Computed values

Q: What does PBEsol ΔSCF on r²SCAN+rVV10 geometries give for a surface Ta atom (bonded to H and 5 N; 0.7 Å below the adsorbate-free surface's top heavy atom) beside intact adsorbed SiHMe3 on clean cubic TaN(100) in a distorted geometry (coverage 0.65 per nm²) (remark: its lab check passed, but had no case like this; the thin slab distorts; the surface is metastable, as it has a lower form; the slab is probably too thin, so it may be 0.4 eV off; its calibration, in a metal, may not carry over; at best metastable, as a reacted form is lower)?
A: The BE(Ta 4f7/2) relative to the Fermi edge with single-line experimental calibration is 23.75 eV.